Simulation summary

adsorbed (CH3)3Ga on a bare RuAl(110) surface, coverage 1.00 per nm², reacted: split into GaCH3 (on Ru), CH3 (on Ru) and CH3 (on Al and Ru), 2 Ga-C bonds opened by rev-vdW-DF2 (remark: the same calculation in r2SCAN+rVV10 missed its lab check; other products may be lower) => E_ads for reactive adsorption from the gas phase (negative if exothermic) -2.80 eV
Pd [Fm-3m], Cl migration by the interstitial mechanism by PBEsol on rescaled r2SCAN geometries (remark: not checked against measurements; run without spin, though r2SCAN would give the crystal moments) => migration energy for three-dimensional diffusion excluding zero-point energy 0.56 eV, migration energy Em for three-dimensional diffusion including r2SCAN ZPE 0.54 eV
reaction Ru(acac)3* + O* → Ru(acac)2* + CH3C(O)2CHC(CH3)O* on Ru(10-11), acac: acetylacetonate by harmonic transition-state theory on RPBE//rev-vdW-DF2 (remark: close to its periodic image, so may depend on the cell's size; the barrier may be far too high, as the path may not begin at the reactant's lowest pose; only an estimate, as no saddle converged) => log10(kf/s⁻¹) at 200 °C, per site at unit coverages -10.2, log10(kf/s⁻¹) at 300 °C, per site at unit coverages -5.9, log10(kf/s⁻¹) at 400 °C, per site at unit coverages -2.8, 300 °C reverse rate constant per site at unit coverages, log10(k/s⁻¹) -0.8
amorphous mixed oxide of indium, gallium and zinc in the atomic proportions 1:2:1, O atom (neighbours Ga at 1.83 Å (which has 4 O), Zn at 1.95 Å (4 O), In at 2.21 Å (6 O), Zn at 2.26 Å (4 O); 2.95 Å from the defect) at an O vacancy (charge 0; the missing O was bonded to 1 In, 1 Ga and 1 Zn; nearest metals Ga at 1.6 Å, Zn at 1.8 Å, In at 2.0 Å, Zn at 3.4 Å and Ga at 3.5 Å) by LAK with a full core hole on r2SCAN geometries (remark: such values missed their lab check; a learned potential made the glass) => O K-edge onset energy relative to that of the same atom in the defect-free cell -0.12 eV, O K-edge XAS spectral centroid relative to that of the same atom in the absence of the defect 0.02 eV
gas-phase dissociation Ga(NMe2)2 → Ga(NMe2) + NMe2 by ωB97M-V//ωB97X-D3(BJ) (remark: not checked against measurements) => energy required to break the bond at T = 0 K 0.95 eV
Cu, Pd on a lattice site by r2SCAN meta-GGA (remark: the same calculation in PBEsol missed its lab check) => relaxation volume 4.1 Å^3, biaxial strain coefficient of the formation energy, (111) plane, tensile strain positive -53 meV/%, strain coefficient of the formation energy for uniaxial stress along [100], tension positive -7 meV/%
gas-phase reaction CoCp(CO)(SMe2) → CoCp(CO) + Me2S by a collision-limit estimate on r2SCAN-D4//PBE0-D3(BJ) (remark: not checked against measurements; a ground state's spin is unsure) => log10(k∞,max/s⁻¹) at 200 °C 7.7, log10(k∞,max/s⁻¹) at 300 °C 9.8, log10(k∞,max/s⁻¹) at 400 °C 11.3
the aqueous conversion of [Zn(NH3)(H2O)5]²⁺ (octahedral, singlet) to [Zn(NH3)(H2O)3]²⁺ (tetrahedral, singlet), balanced by liquid water by LC-ωPBE-D3(BJ)/SMD//B3LYP-D4 with no outer waters (remark: not checked against measurements) => ΔG°(25 °C) 8.1 kJ mol⁻¹